DD-PBE0 on HSE06 geometries gives the Ca-Ta pair (Ca(Zr)–Ta(Zr)) in monoclinic ZrO2 (charge 0, spin 1/2, about C1 symmetry, nucleus: Ca with 7 O at 2.25 to 2.41 Å, part of the defect, 2.28 Å from the atom with the most spin) (remark: this charge is never the stable one) an eQV_zz/h for ⁴³Ca of 1.54 MHz and a spin-up minus spin-down electron count in the atom's Voronoi cell of -0.002 electrons.